With GGA-PBEsol, we obtain for La_Ti in C15 TiCr2 (1 in 8) a substitutional energy of 3.4 eV.
With SevenNet-0 (machine-learned potential), we obtain for Ti_Sc (4-fold site) in CaMgSc4O8 [R3m, No. 160] (1 in 16) a substitutional energy of 1.2 eV.
With r²SCAN, we obtain for Zr_Hf in Hf6CN [P-31c, No. 163] (1 in 24) a substitutional energy of 0.0 eV.
With PET-OMat-S (machine-learned potential), we obtain for Ge_Ga in Hf6CuGa2 [P-62m, No. 189] (1 in 6) a substitutional energy of -0.7 eV.
With PET-OMat-S+D3(BJ) (machine-learned potential), we obtain for Ga_Al in CdAlAsSe [R3m, No. 160] (1 in 7) a substitutional energy of 0.3 eV.
With r2SCAN+D3(BJ), we obtain for Sb_Si in V4C2Si [Cmcm, No. 63] (1 in 6) a substitutional energy of 2.1 eV.
Calculations on Pd_Si in wurtzite-stannite MgCu2SiS4 (1 in 4) with GGA-PBEsol yield a substitutional energy of 2.8 eV.
Calculations on Al substituting for B in MoB3 [R-3m] (1 in 24) with GGA-PBEsol yield a substitutional energy of 3.3 eV.
Calculations on P substituting for Se (site 1 of 2) in Hg4SSe3 [Pmm2] (1 in 12) with GGA-PBEsol yield a substitutional energy of 1.0 eV.
Calculations on Ga_Zn (next to 4 Ru and 8 Zn) in RuAg2Zn5 [C2/m, No. 12] (1 in 20) with HSE yield a substitutional energy of 0.0 eV.
Calculations on Zr substituting for Sr in SrPdSn3 [I4mm] (1 in 5) with optB88-vdW (remark: doubtful: it includes the strain energy of another functional's geometry) yield a substitutional energy of 2.9 eV.
Calculations on Bi_Te (site 4 of 5) in Hg5ZnSeTe5 [P1, No. 1] (1 in 15) with r2SCAN+SOC (remark: doubtful: it includes the strain energy of another functional's geometry) yield a substitutional energy of 1.3 eV.